Calculated properties

Compound & Symmetry & System & Theory & Closest gold–nitrogen distance, charge state +3 [Å] & Closest gold–nitrogen distance, charge state +2 [Å] & Closest gold–boron distance, charge state +1 [Å] & Closest gold–boron distance, charge state -1 [Å] & Closest gold–boron distance, charge state -2 [Å] & Closest gold–boron distance, charge state -3 [Å] \\
\hline
Al₇BN₈ & Cm, No. 8 & Auᵢ, chemically ordered alloy & DD-RSH-CAM & 2.00 & 2.03 & 1.97 & 1.94 & 1.95 & 1.97 \\